First-principles data

a-In–Ga–Zn–O with cation ratio In:Ga:Zn = 1:1:4, Zn atom (bonded to 4 O; 3.63 Å from the defect) at an O vacancy holding one H (charge -1; as H on metal; the missing O was bonded to 4 Zn; nearest metals Zn at 1.9 Å, Zn at 2.1 Å, Zn at 2.1 Å, Zn at 2.8 Å and Zn at 3.0 Å) | LAK on r2SCAN geometries (remark: such values missed their lab check; a learned potential made the glass; it may ionize in a larger cell; metals trap two of the electrons, and in HSE06 such forms are almost never as stable as charge +1) | zinc-67 quadrupolar coupling C_Q 10.1 MHz
a-InGaZnO₄ at a low density of 5.24 g/cm³, Zn atom (bonded to 4 O; 3.80 Å from the defect) at interstitial H (charge +1; as a hydroxyl; nearest metals In at 2.6 Å, In at 2.7 Å, Ga at 3.0 Å, Ga at 3.1 Å and Zn at 3.1 Å) | r²SCAN (remark: such values missed their lab check; a learned potential made the glass) | zinc-67 quadrupolar coupling C_Q 16.6 MHz | electric field gradient asymmetry parameter 0.46
non-crystalline In-Zn oxide of metal composition In:Zn = 1:2, Zn atom (bonded to 5 O at 2.02 to 2.18 Å), non-defective cell, melt-quench realization 1 | r2SCAN with semicore states (remark: such values missed their lab check; a learned potential made the glass) | zinc-67 quadrupolar coupling C_Q 16.9 MHz
amorphous In-Zn oxide (In:Zn = 1:3), Zn atom (bonded to 5 O; to 4 O without the defect; 2.30 Å from the defect) at interstitial H (charge -1; as a hydroxyl; nearest metals Zn at 2.3 Å, Zn at 2.5 Å, Zn at 2.6 Å, In at 2.7 Å and Zn at 3.0 Å) | HSE06 on r2SCAN geometries (remark: such values missed their lab check; a learned potential made the glass; it may ionize in a larger cell; metals trap two of the electrons, and in HSE06 such forms are almost never as stable as charge +1) | zinc-67 quadrupolar coupling C_Q 18.7 MHz
a-In–Ga–Zn–O with cation ratio In:Ga:Zn = 1:3:6, Zn atom (bonded to 4 O; 3.94 Å from the defect) at interstitial H (charge +1; as a hydroxyl; nearest metals Ga at 2.4 Å, In at 2.6 Å, In at 2.6 Å, Zn at 2.7 Å and Zn at 2.9 Å) | HSE06 on r2SCAN geometries (remark: such values missed their lab check; a learned potential made the glass) | zinc-67 quadrupolar coupling C_Q 16.2 MHz
non-crystalline Ga-Zn oxide of metal composition Ga:Zn = 1:2, Zn atom (with a share of the trapped electrons; neighbours O at 2.05, 2.14 and 2.14 Å; nearest metal Ga at 2.46 Å; 2.31 Å from the defect) at interstitial H (charge -1; as a hydroxyl; nearest metals Ga at 2.3 Å, Zn at 2.3 Å, Zn at 2.4 Å, Zn at 2.6 Å and Zn at 2.7 Å) | LAK on r2SCAN geometries (remark: such values missed their lab check; a learned potential made the glass; metals trap two of the electrons, and in HSE06 such forms are almost never as stable as charge +1; includes a lasting rearrangement of the glass) | zinc-67 quadrupolar coupling C_Q -26.9 MHz | electric field gradient asymmetry parameter 0.55
amorphous In-Ga-Zn oxide (In:Ga:Zn = 2:2:1), Zn atom (neighbours O at 1.88, 2.01 and 2.14 Å; H at 1.61 Å; nearest metal In at 3.27 Å; 1.61 Å from the defect) at interstitial H (charge -1; as H on metal; nearest metals Zn at 1.6 Å, In at 2.1 Å, Ga at 2.7 Å, In at 2.8 Å and In at 3.3 Å) | r²SCAN (remark: such values missed their lab check; a learned potential made the glass; usually not the lowest form at this charge; includes a lasting rearrangement of the glass) | zinc-67 quadrupolar coupling C_Q -26.7 MHz | electric field gradient asymmetry parameter 0.68
a-In–Ga–Zn–O with cation ratio In:Ga:Zn = 1:1:2, Zn atom (bonded to 4 O and 1 H; to 5 O without the defect; 1.62 Å from the defect) at an O vacancy holding one H (charge -1; as H on metal; the missing O was bonded to 1 Ga and 2 Zn; nearest metals Zn at 1.6 Å, Zn at 1.9 Å, Ga at 2.0 Å, Zn at 2.9 Å and Ga at 3.3 Å) | r²SCAN (remark: such values missed their lab check; a learned potential made the glass; it may ionize in a larger cell; metals trap two of the electrons, and in HSE06 such forms are almost never as stable as charge +1) | zinc-67 quadrupolar coupling C_Q 13.6 MHz | electric field gradient asymmetry parameter 0.71
non-crystalline In-Zn oxide of metal composition In:Zn = 1:1, Zn atom (bonded to 4 O; 3.62 Å from the defect) at interstitial H (charge -1; as H on metal; nearest metals In at 1.8 Å, In at 2.0 Å, In at 2.9 Å, In at 2.9 Å and In at 3.0 Å) | r²SCAN (remark: such values missed their lab check; a learned potential made the glass; usually not the lowest form at this charge) | zinc-67 quadrupolar coupling C_Q 21.8 MHz | electric field gradient asymmetry parameter 0.56
a-In–Ga–Zn–O with cation ratio In:Ga:Zn = 2:1:1, Zn atom (bonded to 4 O; 3.34 Å from the defect) at an O vacancy holding two H (charge 0; as two H on metals; the missing O was bonded to 2 In and 2 Zn; nearest metals Zn at 2.0 Å, In at 2.1 Å, In at 2.2 Å, Zn at 2.5 Å and Zn at 3.4 Å) | r²SCAN (remark: such values missed their lab check; a learned potential made the glass) | zinc-67 quadrupolar coupling C_Q -20.4 MHz | electric field gradient asymmetry parameter 0.69
amorphous In-Ga-Zn oxide (In:Ga:Zn = 5:1:6), Zn atom (bonded to 4 O; to 5 O without the defect; 2.10 Å from the defect) at an O vacancy (charge 0; the missing O was bonded to 2 In and 2 Zn; nearest metals Zn at 2.1 Å, In at 2.3 Å, Zn at 2.3 Å, In at 2.5 Å and Zn at 2.9 Å) | LAK on r2SCAN geometries (remark: such values missed their lab check; a learned potential made the glass; it may ionize in a larger cell) | zinc-67 quadrupolar coupling C_Q 24.3 MHz
non-crystalline In-Zn oxide of metal composition In:Zn = 1:5, Zn atom (bonded to 4 O; 3.61 Å from the defect) at interstitial H (charge -1; as H on metal; nearest metals Zn at 1.6 Å, Zn at 1.7 Å, Zn at 2.7 Å, Zn at 2.8 Å and In at 2.8 Å) | HSE06 on r2SCAN geometries (remark: such values missed their lab check; a learned potential made the glass; usually not the lowest form at this charge) | zinc-67 quadrupolar coupling C_Q 25.3 MHz